{"formula": "half-Heusler ScPtSb", "xc": "r²SCAN", "D_calc [g/cm³]": 9.38, "signed distance to the hull of all other phases (positive above) [meV atom⁻¹]": -265, "cohesive energy [eV/atom]": 5.39}
{"formula": "FeRh3", "sg": "P-6m2, No. 187", "xc": "r²SCAN", "D_calc [g/cm³]": 11.24, "signed distance to the hull of all other phases (positive above) [meV atom⁻¹]": 111, "cohesive energy [eV/atom]": 5.26, "electronic DOS g(E_F) [per eV per atom]": 1.19}
{"formula": "CaSn3Te4", "sg": "P4/mmm, No. 123", "xc": "r²SCAN+rVV10", "D_calc [g/cm³]": 5.89, "signed distance to the hull of all other phases (positive above) [meV atom⁻¹]": 13, "cohesive energy [eV/atom]": 3.51}
{"formula": "V5Si3B", "sg": "P63/mcm", "xc": "r²SCAN", "D_calc [g/cm³]": 5.43, "signed distance to the hull of all other phases (positive above) [meV atom⁻¹]": 1, "cohesive energy [eV/atom]": 5.52, "electronic DOS g(E_F) [per eV per atom]": 0.56}
{"formula": "ordered In0.75Al0.25N", "sg": "Cm, No. 8", "xc": "r²SCAN", "D_calc [g/cm³]": 6.26, "signed distance to the hull of all other phases (positive above) [meV atom⁻¹]": 69, "cohesive energy [eV/atom]": 4.16}
{"formula": "Y3Ni6In2", "sg": "Im-3m, No. 229", "xc": "r²SCAN", "D_calc [g/cm³]": 7.45, "signed distance to the hull of all other phases (positive above) [meV atom⁻¹]": 70, "cohesive energy [eV/atom]": 4.48, "electronic DOS g(E_F) [per eV per atom]": 0.65}
{"formula": "Hf2Ti3Ga4", "sg": "Cmcm", "xc": "GGA-PBEsol", "D_calc [g/cm³]": 8.62, "signed distance to the hull of all other phases (positive above) [meV atom⁻¹]": 50, "electronic DOS g(E_F) [per eV per atom]": 1.11}
{"formula": "Li3TeSe3Cl", "sg": "R3m, No. 160", "xc": "r²SCAN+rVV10", "D_calc [g/cm³]": 3.46, "signed distance to the hull of all other phases (positive above) [meV atom⁻¹]": 47, "cohesive energy [eV/atom]": 3.14}
{"formula": "Sc2Cu2In", "sg": "P4/mbm, No. 127", "xc": "r²SCAN+rVV10", "D_calc [g/cm³]": 6.23, "signed distance to the hull of all other phases (positive above) [meV atom⁻¹]": -35, "cohesive energy [eV/atom]": 4.28, "electronic DOS g(E_F) [per eV per atom]": 0.65}
{"formula": "CeHf3O8", "sg": "P-1, No. 2", "xc": "r²SCAN", "D_calc [g/cm³]": 9.10, "signed distance to the hull of all other phases (positive above) [meV atom⁻¹]": 62, "cohesive energy [eV/atom]": 7.53}
{"formula": "CrMnSb2", "sg": "P-3m1, No. 164", "xc": "r²SCAN", "D_calc [g/cm³]": 6.72, "signed distance to the hull of all other phases (positive above) [meV atom⁻¹]": 5, "cohesive energy [eV/atom]": 3.14, "electronic DOS g(E_F) [per eV per atom]": 0.36}
{"formula": "CaV2O5", "sg": "Pmmn", "xc": "r²SCAN", "D_calc [g/cm³]": 3.70, "signed distance to the hull of all other phases (positive above) [meV atom⁻¹]": -13, "cohesive energy [eV/atom]": 6.12}